First-principles data

* cubic BaBiO₃ (Fm-3m): r2SCAN elastic constant (C11) 239 GPa, elastic constant (C12) 62.4 GPa, elastic constant (C44) 47.2 GPa
* CsNpO₈S₂ (P2₁/c): r2SCAN elastic constant (C46) -0.4 GPa
* PdS₃SrZr (P2₁/m): r2SCAN elastic constant (C46) 3.6 GPa
* C₁₂H₁₇ClFNO (P2₁): r2SCAN+rVV10 elastic constant (C11) 30.7 GPa, elastic constant (C12) 14.2 GPa, elastic constant (C13) 11.8 GPa, elastic constant (C22) 21.9 GPa, elastic constant (C23) 11.6 GPa, elastic constant (C33) 16.3 GPa